We ran TASK on V_O defect in the interface region of a-SiO₂ on a-InGaZnO₄ (a-SiO₂ side of interface 1, d = 5.6 Å) (remark: one site in one model; one charge is only metastable; includes a wider rearrangement of the stack; an unsure charge correction; the same calculation in HSE06 missed its lab check) and found that its transition level above valence band of amorphous InGaZnO4 (+2/+1) is 3.79 eV and its transition level above valence band of amorphous InGaZnO4 (+2/0) is 3.15 eV.